| Formula | Symmetry | Functional | Heat of formation [eV/atom] |
|---|---|---|---|
| Sc2SSeTe | P21/m, monoclinic | r2SCAN+D3(BJ) | -1.8 |
| AuSnIn2 | Pm | SevenNet-0 (machine-learned potential) | -0.1 |
| Ag2CdHfSe2Te2 | Fmm2 | PET-OMAD-S (machine-learned potential) | -0.4 |
| MgCdZnTe3 | R3m | DFT (PBEsol) | -0.5 |
| Hf2GaAs3 (hafnium gallium arsenide) | P-4m2, tetragonal | SevenNet-0 (machine-learned potential) | -0.7 |
| BeMg2ZnS4 (beryllium magnesium zinc sulfide) | P-42m, tetragonal | DFT (r2SCAN) | -1.3 |
| ZnGaAlSeS2Te | P1, triclinic | hybrid DFT (HSE06) | -0.8 |
| Au3PSe4 | Pmn21, orthorhombic | DFT (PBEsol) | 0.1 |
| CsAlF4 | P4/mmm | BEEF-vdW | -3.5 |
| intermetallic HfTiCu | I4mm, tetragonal | hybrid DFT (HSE06) | -0.1 |
| Ca2RuN2 (calcium ruthenium nitride) | I4/mmm, tetragonal | DFT (PBEsol) | -0.6 |
| intermetallic V2Pd | Fmmm, orthorhombic | DFT (PBEsol) | -0.2 |